DFT results

Task: estimate the PBEsol result for monoclinic HgTi2Br4 in C2/m.
Answer: Debye temperature (elastic) 147.8 K

Q: What does PBEsol give for triclinic Ag2HPS4 in P1?
A: The Debye temperature (elastic) is 195.2 K.